Relaxed structures from a DFT study of Zn on Al's site at the 1/2⟨110⟩ 60° dislocation in Al (Fm-3m)

They can include metastable forms and reference structures, such as a clean host or a free molecule. Learned potentials proposed many of the starting structures, and made any amorphous part.

The defect in the dipole's cell (Al629Zn), relaxed in PBEsol with the first 423 atoms held:
630
Lattice="43.3893 0 -0.7098 1.2841 27.7781 0.7352 0 0 8.5178" pbc="T T T"
Al 42.283 10.453 -0.291
Al 39.009 12.646 -0.262
Al 27.617 3.15 -0.191
Al 22.583 3.271 -0.233
Al 24.313 5.518 -0.17
Al 40.767 8.048 -0.192
Al 37.442 10.248 -0.186
Al 36.067 0.99 -0.058
Al 32.639 3.179 -0.118
Al 37.671 3.33 -0.068
Al 29.294 5.449 -0.14
Al 34.268 5.519 -0.109
Al 39.254 5.678 -0.104
Al 26.018 7.792 -0.125
Al 30.944 7.769 -0.119
Al 21.109 7.94 -0.125
Al 35.867 7.873 -0.133
Al 41.154 1.187 -0.003
Al 42.734 3.523 -0.03
Al 2.209 8.272 0.344
Al 3.698 10.674 0.251
Al 0.896 5.864 0.652
Al 2.873 1.386 0.794
Al 4.491 3.717 0.83
Al 39.265 24.295 0.781
Al 44.328 24.488 0.819
Al 40.845 26.63 0.753
Al 41.233 19.77 0.943
Al 42.745 22.14 0.854
Al 8.019 1.49 0.991
Al 42.991 15.171 1.014
Al 39.718 17.365 1.043
Al 18.273 1.177 1.109
Al 13.153 1.408 1.09
Al 9.747 3.768 1.118
Al 6.125 5.994 1.135
Al 41.42 12.756 1.096
Al 38.171 14.949 1.142
Al 25.104 3.194 1.203
Al 20.053 3.373 1.179
Al 14.944 3.61 1.175
Al 21.814 5.596 1.242
Al 43.195 8.152 1.166
Al 39.868 10.345 1.187
Al 36.594 12.546 1.214
Al 33.527 0.907 1.316
Al 30.129 3.143 1.265
Al 35.153 3.246 1.332
Al 26.805 5.466 1.262
Al 31.78 5.468 1.298
Al 36.758 5.592 1.316
Al 16.768 5.804 1.251
Al 41.759 5.77 1.322
Al 11.492 6.012 1.274
Al 28.48 7.762 1.299
Al 33.406 7.808 1.298
Al 23.559 7.853 1.292
Al 18.676 8.045 1.302
Al 38.322 7.954 1.264
Al 13.914 8.303 1.338
Al 35.008 10.167 1.269
Al 38.609 1.086 1.392
Al 40.196 3.424 1.367
Al 9.278 8.399 1.398
Al 15.6 10.571 1.396
Al 17.28 12.84 1.433
Al 10.841 10.766 1.463
Al 12.485 13.056 1.479
Al 14.131 15.335 1.505
Al 9.285 15.421 1.545
Al 15.8 17.611 1.541
Al 2.543 26.828 1.519
Al 4.59 8.361 1.597
Al 6.091 10.733 1.584
Al 7.673 13.087 1.55
Al 4.438 15.35 1.617
Al 1.169 17.57 1.647
Al 6.042 17.709 1.586
Al 10.927 17.733 1.557
Al 2.744 19.945 1.594
Al 12.593 20.028 1.586
Al 7.667 20.05 1.58
Al 4.342 22.299 1.57
Al 14.298 22.302 1.631
Al 9.317 22.37 1.6
Al 5.97 24.639 1.578
Al 7.621 26.969 1.622
Al 2.851 12.971 1.67
Al 16.026 24.549 1.694
Al 10.992 24.67 1.651
Al 12.698 26.944 1.728
Al 1.298 10.569 1.763
Al 17.784 26.762 1.766
Al 1.9 3.621 2.147
Al 38.295 26.529 2.14
Al 0.314 1.288 2.159
Al 3.465 5.945 2.217
Al 41.802 24.394 2.223
Al 43.389 26.731 2.198
Al 5.437 1.463 2.298
Al 43.678 19.864 2.326
Al 40.24 22.048 2.268
Al 7.12 3.751 2.441
Al 43.83 12.869 2.449
Al 42.132 17.473 2.403
Al 38.805 19.665 2.425
Al 15.714 1.298 2.523
Al 10.59 1.477 2.476
Al 42.283 10.453 2.548
Al 40.58 15.061 2.495
Al 27.617 3.15 2.649
Al 22.583 3.271 2.606
Al 17.508 3.488 2.596
Al 12.357 3.721 2.583
Al 40.767 8.048 2.648
Al 39.009 12.646 2.577
Al 32.639 3.179 2.722
Al 29.294 5.449 2.7
Al 24.312 5.518 2.669
Al 34.268 5.519 2.73
Al 19.304 5.694 2.663
Al 39.254 5.678 2.736
Al 14.176 5.92 2.684
Al 8.78 6.023 2.666
Al 26.018 7.792 2.714
Al 30.943 7.769 2.72
Al 21.109 7.94 2.714
Al 35.867 7.873 2.706
Al 16.274 8.166 2.736
Al 37.442 10.248 2.653
Al 36.067 0.99 2.781
Al 41.154 1.187 2.837
Al 37.671 3.33 2.771
Al 42.734 3.523 2.809
Al 11.592 8.408 2.785
Al 17.988 10.436 2.791
Al 13.221 10.698 2.846
Al 6.946 8.365 2.88
Al 8.466 10.761 2.934
Al 14.886 12.964 2.875
Al 10.078 13.096 2.929
Al 11.711 15.399 2.942
Al 5.264 13.044 3.023
Al 6.861 15.402 2.995
Al 3.602 17.651 3.031
Al 8.484 17.739 2.988
Al 13.367 17.689 2.969
Al 5.204 20.01 3.003
Al 15.051 19.967 3.008
Al 10.131 20.057 3.002
Al 1.852 22.226 2.984
Al 6.83 22.35 3.002
Al 11.806 22.353 3.037
Al 3.457 24.572 2.968
Al 8.481 24.676 3.034
Al 5.082 26.911 2.983
Al 3.698 10.674 3.091
Al 2.017 15.271 3.087
Al 13.506 24.626 3.097
Al 10.161 26.978 3.105
Al 2.209 8.272 3.184
Al 15.237 26.868 3.173
Al 0.896 5.864 3.491
Al 2.873 1.386 3.633
Al 39.265 24.295 3.62
Al 40.845 26.63 3.592
Al 4.491 3.717 3.669
Al 42.745 22.14 3.694
Al 44.328 24.488 3.658
Al 8.019 1.49 3.83
Al 41.233 19.77 3.782
Al 18.273 1.177 3.948
Al 13.153 1.408 3.929
Al 41.42 12.756 3.935
Al 42.991 15.171 3.853
Al 39.718 17.365 3.882
Al 25.104 3.194 4.042
Al 20.053 3.373 4.018
Al 14.944 3.61 4.014
Al 9.747 3.768 3.958
Al 6.125 5.994 3.974
Al 43.195 8.152 4.005
Al 39.868 10.345 4.027
Al 38.171 14.949 3.981
Al 30.129 3.143 4.105
Al 26.805 5.466 4.102
Al 31.78 5.468 4.137
Al 21.814 5.596 4.082
Al 16.768 5.804 4.09
Al 11.492 6.012 4.114
Al 28.48 7.762 4.138
Al 33.406 7.808 4.137
Al 23.559 7.853 4.131
Al 18.676 8.045 4.142
Al 38.322 7.954 4.104
Al 35.008 10.167 4.108
Al 36.594 12.546 4.053
Al 33.527 0.907 4.155
Al 38.609 1.086 4.231
Al 35.153 3.246 4.171
Al 40.196 3.424 4.206
Al 36.758 5.592 4.155
Al 41.759 5.77 4.161
Al 13.914 8.303 4.177
Al 9.278 8.399 4.238
Al 15.6 10.571 4.235
Al 10.841 10.766 4.302
Al 17.28 12.84 4.272
Al 12.485 13.056 4.318
Al 14.131 15.335 4.344
Al 4.59 8.361 4.436
Al 6.091 10.733 4.423
Al 7.673 13.087 4.389
Al 9.285 15.421 4.384
Al 15.8 17.611 4.38
Al 6.042 17.709 4.425
Al 10.927 17.733 4.397
Al 2.744 19.945 4.433
Al 12.593 20.028 4.425
Al 7.667 20.05 4.419
Al 4.342 22.299 4.409
Al 9.317 22.37 4.44
Al 5.97 24.639 4.417
Al 2.543 26.828 4.358
Al 2.851 12.971 4.509
Al 4.438 15.35 4.456
Al 1.169 17.57 4.487
Al 14.298 22.302 4.47
Al 16.026 24.549 4.533
Al 10.992 24.67 4.49
Al 7.621 26.969 4.461
Al 1.298 10.569 4.602
Al 17.784 26.762 4.605
Al 12.698 26.944 4.567
Al 0.314 1.288 4.998
Al 1.9 3.621 4.986
Al 38.295 26.529 4.98
Al 43.389 26.731 5.037
Al 5.437 1.463 5.137
Al 3.465 5.945 5.056
Al 40.24 22.048 5.107
Al 41.802 24.394 5.062
Al 42.132 17.473 5.243
Al 43.678 19.864 5.165
Al 10.59 1.477 5.316
Al 7.12 3.751 5.281
Al 43.83 12.869 5.289
Al 40.58 15.061 5.334
Al 38.805 19.665 5.265
Al 15.714 1.298 5.362
Al 22.583 3.271 5.445
Al 17.508 3.488 5.436
Al 12.357 3.721 5.422
Al 42.283 10.453 5.387
Al 39.009 12.646 5.417
Al 27.617 3.15 5.488
Al 29.294 5.449 5.539
Al 24.312 5.518 5.508
Al 19.304 5.694 5.502
Al 14.176 5.92 5.523
Al 8.78 6.023 5.506
Al 35.867 7.873 5.545
Al 40.767 8.048 5.487
Al 37.442 10.248 5.493
Al 36.067 0.99 5.62
Al 32.639 3.179 5.561
Al 37.671 3.33 5.61
Al 42.734 3.523 5.648
Al 34.268 5.519 5.57
Al 39.254 5.678 5.575
Al 26.018 7.792 5.553
Al 30.944 7.769 5.56
Al 21.109 7.94 5.553
Al 16.274 8.166 5.576
Al 11.592 8.408 5.624
Al 17.988 10.436 5.63
Al 41.154 1.187 5.676
Al 6.946 8.365 5.72
Al 13.221 10.698 5.685
Al 14.886 12.964 5.714
Al 8.466 10.761 5.773
Al 10.078 13.096 5.768
Al 6.861 15.402 5.835
Al 11.711 15.399 5.781
Al 8.484 17.739 5.827
Al 13.367 17.689 5.809
Al 5.204 20.01 5.842
Al 15.051 19.967 5.847
Al 10.131 20.057 5.841
Al 1.852 22.226 5.823
Al 6.83 22.35 5.841
Al 3.457 24.572 5.807
Al 5.082 26.911 5.823
Al 3.698 10.674 5.93
Al 5.264 13.044 5.863
Al 2.017 15.271 5.926
Al 3.602 17.651 5.871
Al 11.806 22.353 5.877
Al 13.506 24.626 5.936
Al 8.481 24.676 5.873
Al 10.161 26.978 5.945
Al 2.209 8.272 6.023
Al 15.237 26.868 6.012
Al 0.896 5.864 6.33
Al 40.845 26.63 6.432
Al 2.873 1.386 6.472
Al 4.491 3.717 6.508
Al 42.745 22.14 6.533
Al 39.265 24.295 6.459
Al 44.328 24.488 6.497
Al 41.233 19.77 6.622
Al 8.019 1.49 6.669
Al 42.991 15.171 6.692
Al 39.718 17.365 6.722
Al 18.273 1.177 6.787
Al 13.153 1.408 6.769
Al 9.747 3.768 6.797
Al 6.125 5.994 6.814
Al 43.195 8.152 6.845
Al 41.42 12.756 6.775
Al 38.171 14.949 6.82
Al 30.129 3.143 6.944
Al 25.104 3.194 6.882
Al 20.053 3.373 6.858
Al 14.944 3.61 6.853
Al 26.805 5.466 6.941
Al 21.814 5.596 6.921
Al 16.768 5.804 6.929
Al 38.322 7.954 6.943
Al 35.008 10.167 6.948
Al 39.868 10.345 6.866
Al 36.594 12.546 6.893
Al 33.527 0.907 6.995
Al 35.153 3.246 7.01
Al 40.196 3.424 7.046
Al 31.78 5.468 6.976
Al 36.758 5.592 6.995
Al 41.759 5.77 7
Al 11.493 6.012 6.953
Al 28.48 7.762 6.977
Al 33.406 7.808 6.976
Al 23.559 7.853 6.971
Al 18.676 8.045 6.981
Al 13.914 8.303 7.016
Al 38.609 1.086 7.071
Al 9.278 8.399 7.077
Al 15.6 10.571 7.074
Al 10.841 10.766 7.142
Al 17.28 12.84 7.112
Al 7.673 13.087 7.228
Al 12.485 13.056 7.157
Al 14.131 15.335 7.183
Al 9.285 15.421 7.223
Al 15.8 17.611 7.219
Al 10.927 17.733 7.236
Al 4.342 22.299 7.248
Al 2.543 26.828 7.197
Al 4.59 8.361 7.275
Al 6.091 10.733 7.262
Al 2.851 12.971 7.348
Al 4.438 15.35 7.295
Al 1.169 17.57 7.326
Al 6.042 17.709 7.265
Al 2.744 19.945 7.273
Al 12.593 20.028 7.264
Al 7.667 20.05 7.258
Al 14.298 22.302 7.31
Al 9.317 22.37 7.279
Al 5.97 24.639 7.256
Al 10.992 24.67 7.33
Al 7.621 26.969 7.301
Al 1.298 10.569 7.442
Al 16.026 24.549 7.372
Al 17.784 26.762 7.445
Al 12.698 26.944 7.406
Al 0.314 1.288 7.838
Al 1.9 3.621 7.826
Al 38.295 26.529 7.819
Al 3.465 5.945 7.895
Al 40.24 22.048 7.947
Al 41.802 24.394 7.901
Al 43.389 26.731 7.876
Al 5.437 1.463 7.977
Al 43.678 19.864 8.005
Al 7.12 3.751 8.12
Al 43.83 12.869 8.128
Al 42.132 17.473 8.082
Al 38.805 19.665 8.104
Al 15.714 1.298 8.202
Al 10.59 1.477 8.155
Al 40.58 15.061 8.174
Al 17.508 3.488 8.275
Al 12.357 3.721 8.262
Al 19.304 5.694 8.341
Al 8.78 6.023 8.345
Al 14.176 5.92 8.362
Al 16.274 8.166 8.415
Al 11.592 8.408 8.464
Al 17.988 10.436 8.47
Al 13.221 10.698 8.524
Al 6.946 8.365 8.559
Al 8.466 10.761 8.613
Al 14.886 12.964 8.553
Al 10.078 13.096 8.607
Al 11.711 15.399 8.621
Al 13.367 17.689 8.648
Al 3.457 24.572 8.647
Al 5.264 13.044 8.702
Al 6.861 15.402 8.674
Al 3.602 17.651 8.71
Al 8.484 17.739 8.667
Al 5.204 20.01 8.681
Al 15.051 19.967 8.687
Al 10.131 20.057 8.68
Al 1.852 22.226 8.663
Al 6.83 22.35 8.681
Al 11.806 22.353 8.716
Al 8.481 24.676 8.713
Al 5.082 26.911 8.662
Al 2.017 15.271 8.766
Al 13.506 24.626 8.776
Al 10.161 26.978 8.784
Al 15.237 26.868 8.852
Al 25.913 0.875 -0.265
Al 20.826 1.059 -0.304
Al 30.987 0.849 -0.16
Al 34.174 12.468 -0.156
Al 27.684 10.085 -0.097
Al 32.57 10.109 -0.125
Al 22.811 10.211 -0.08
Al 29.327 12.395 -0.086
Al 30.94 14.732 -0.09
Al 24.481 12.486 -0.045
Al 26.129 14.764 -0.021
Al 29.305 19.433 0.049
Al 27.105 21.779 0.184
Al 32.484 21.825 0.334
Al 28.854 24.044 0.344
Al 23.662 24.214 0.29
Al 25.459 26.409 0.374
Al 30.586 26.325 0.473
Al 34.118 24.101 0.635
Al 35.736 26.432 0.668
Al 37.713 21.954 0.81
Al 23.375 0.951 1.129
Al 36.399 19.547 1.117
Al 28.448 0.84 1.196
Al 34.912 17.146 1.209
Al 25.243 10.132 1.331
Al 30.128 10.079 1.312
Al 31.751 12.417 1.304
Al 33.348 14.776 1.276
Al 20.392 10.315 1.353
Al 26.901 12.419 1.356
Al 22.071 12.588 1.393
Al 28.536 14.721 1.367
Al 23.728 14.861 1.425
Al 30.143 17.062 1.356
Al 31.655 19.452 1.414
Al 18.942 15.115 1.469
Al 25.394 17.124 1.454
Al 20.629 17.388 1.509
Al 27.024 19.398 1.523
Al 22.351 19.659 1.561
Al 17.505 19.881 1.587
Al 29.819 21.791 1.636
Al 24.432 21.9 1.618
Al 19.305 22.126 1.64
Al 26.253 24.092 1.721
Al 21.101 24.335 1.706
Al 28.018 26.339 1.826
Al 22.896 26.524 1.78
Al 31.486 24.063 1.865
Al 33.17 26.354 2.005
Al 35.144 21.873 2.088
Al 36.709 24.197 2.155
Al 20.826 1.059 2.535
Al 37.312 17.249 2.538
Al 25.912 0.874 2.573
Al 35.761 14.848 2.63
Al 30.988 0.848 2.679
Al 27.684 10.086 2.742
Al 32.57 10.109 2.714
Al 34.174 12.469 2.683
Al 30.94 14.733 2.748
Al 32.519 17.086 2.714
Al 34.014 19.458 2.702
Al 22.811 10.21 2.759
Al 29.327 12.397 2.753
Al 24.48 12.486 2.794
Al 19.673 12.71 2.832
Al 26.129 14.763 2.819
Al 27.776 17.042 2.831
Al 21.335 14.986 2.868
Al 16.542 15.236 2.907
Al 23.017 17.257 2.906
Al 18.223 17.509 2.948
Al 29.335 19.414 2.901
Al 24.706 19.523 2.967
Al 19.944 19.777 2.999
Al 27.106 21.796 3.034
Al 21.841 22.018 3.052
Al 16.796 22.224 3.058
Al 23.665 24.21 3.128
Al 18.556 24.448 3.122
Al 32.482 21.823 3.173
Al 28.856 24.044 3.183
Al 25.459 26.406 3.215
Al 20.337 26.645 3.192
Al 30.587 26.324 3.312
Al 34.116 24.1 3.474
Al 35.735 26.431 3.507
Al 37.713 21.953 3.649
Al 28.448 0.839 4.035
Al 23.374 0.951 3.968
Al 34.913 17.145 4.048
Al 36.399 19.547 3.956
Al 31.751 12.417 4.143
Al 33.348 14.775 4.115
Al 25.243 10.131 4.17
Al 30.127 10.079 4.151
Al 20.391 10.315 4.192
Al 26.901 12.418 4.196
Al 22.071 12.588 4.232
Al 28.536 14.717 4.209
Al 30.146 17.057 4.203
Al 23.728 14.86 4.265
Al 18.942 15.115 4.308
Al 25.395 17.123 4.294
Al 27.028 19.391 4.348
Al 31.658 19.453 4.264
Al 20.629 17.389 4.35
Al 22.351 19.661 4.411
Al 17.505 19.881 4.426
Al 29.815 21.788 4.479
Al 24.428 21.901 4.463
Al 19.305 22.126 4.478
Al 21.101 24.335 4.544
Al 26.256 24.087 4.567
Al 22.896 26.524 4.617
Al 31.483 24.061 4.705
Al 28.019 26.339 4.666
Al 33.169 26.353 4.844
Al 35.146 21.873 4.926
Al 36.71 24.197 4.994
Al 25.913 0.876 5.413
Al 20.826 1.059 5.374
Al 37.313 17.249 5.377
Al 30.986 0.847 5.518
Al 34.174 12.468 5.522
Al 35.761 14.848 5.47
Al 34.018 19.456 5.543
Al 27.684 10.085 5.581
Al 32.57 10.109 5.553
Al 22.811 10.21 5.599
Al 29.326 12.395 5.593
Al 24.481 12.485 5.633
Al 30.94 14.731 5.59
Al 32.521 17.086 5.555
Al 19.673 12.711 5.671
Al 26.129 14.761 5.66
Al 21.336 14.987 5.707
Al 16.542 15.236 5.746
Al 27.776 17.043 5.673
Al 23.022 17.261 5.746
Al 18.222 17.508 5.787
Al 29.31 19.423 5.756
Al 24.734 19.534 5.819
Al 19.941 19.777 5.839
Al 27.096 21.761 5.886
Al 21.834 22.022 5.891
Al 16.796 22.224 5.898
Al 32.49 21.824 6.011
Al 28.847 24.039 6.023
Al 23.662 24.216 5.965
Al 18.556 24.448 5.961
Al 20.337 26.645 6.031
Al 25.46 26.408 6.054
Al 30.583 26.322 6.15
Al 34.12 24.102 6.313
Al 35.737 26.432 6.346
Al 37.714 21.954 6.489
Al 23.374 0.952 6.807
Al 36.402 19.547 6.795
Al 28.447 0.84 6.875
Al 34.913 17.145 6.888
Al 25.243 10.13 7.008
Al 30.128 10.079 6.99
Al 20.391 10.316 7.031
Al 26.901 12.417 7.035
Al 31.751 12.417 6.982
Al 28.535 14.719 7.049
Al 33.349 14.775 6.955
Al 30.147 17.056 7.041
Al 22.072 12.589 7.071
Al 23.728 14.861 7.104
Al 18.942 15.115 7.147
Al 25.4 17.129 7.131
Al 31.653 19.453 7.099
Al 20.629 17.389 7.189
Zn 27.024 19.386 7.192
Al 22.354 19.661 7.244
Al 17.503 19.881 7.265
Al 29.848 21.805 7.316
Al 24.402 21.913 7.302
Al 19.304 22.127 7.318
Al 26.253 24.083 7.401
Al 21.099 24.336 7.384
Al 31.494 24.071 7.544
Al 28.017 26.338 7.505
Al 22.895 26.524 7.457
Al 33.173 26.356 7.683
Al 35.144 21.873 7.766
Al 36.709 24.197 7.833
Al 37.313 17.249 8.216
Al 35.761 14.848 8.309
Al 32.52 17.086 8.392
Al 34.016 19.458 8.38
Al 19.673 12.711 8.51
Al 21.335 14.987 8.546
Al 27.771 17.059 8.505
Al 16.542 15.236 8.586
Al 23.021 17.26 8.582
Al 18.222 17.508 8.626
Al 24.73 19.529 8.63
Al 19.941 19.777 8.677
Al 21.834 22.021 8.731
Al 16.796 22.224 8.737
Al 18.556 24.448 8.801
Al 20.336 26.645 8.871
